Computed values

At the r²SCAN level, Ga substituting for Ge (next to 4 Au and 4 Hf) in HfZrAu2Ge4 (space group P4mm) (1 in 16) shows a unit-cell parameter a of 3.915 angstrom, a c of 9.380 angstrom, an avg. dopant–NN distance (8 neighbors) of 2.804 angstrom and a ΔV_atom/V_atom of -0.005 %. At the r²SCAN level, Pb substituting for W in MoPt2-type WPt2 (1 of 9 replaced) shows a unit-cell parameter a of 2.796 angstrom, a lattice parameter b of 3.970 angstrom, a c of 8.360 angstrom, an avg. dopant–NN distance (12 neighbors) of 2.857 angstrom and a ΔV_atom/V_atom of 1.978 %. According to r²SCAN, P substituting for O in RuO2 (space group Pa-3) (1 in 32) has a unit-cell parameter a of 4.873 angstrom, an avg. dopant–NN distance (3 neighbors) of 2.022 angstrom and a ΔV_atom/V_atom of 2.165 %. According to r²SCAN, monoclinic ordered Cd0.5Zn0.5S0.875Te0.125 (space group #6) has a unit-cell parameter a of 9.664 angstrom, a lattice parameter b of 4.011 angstrom and a c of 9.664 angstrom.